First-principles data

We ran r2SCAN on Hf<sub>2</sub>PtP<sub>2</sub> (space group P6<sub>3</sub>/mmc) and found that its average interband ε₂ between 800 and 2500 nm is 31.
When SrZr2N3 (space group Immm) is calculated with r2SCAN, the average interband ε₂ between 800 and 2500 nm is 6.2.
When ScHfSb<sub>2</sub> (space group R-3m) is calculated with r2SCAN, the average interband ε₂ between 800 and 2500 nm is 12.
We ran r2SCAN on MgAu<sub>5</sub>As (space group P4/mmm) and found that its average interband ε₂ between 800 and 2500 nm is 37.